Simulation summary

Crystal	System	Theory	Remark	Computed Γ-point band gap (81-atom sheet supercell) [eV]
one Br atom on free-standing pristine monolayer 1H-WS2	at the transition state for passing through	r2SCAN+rVV10	bonds of the sheet break open; new bonds form within the sheet	0.24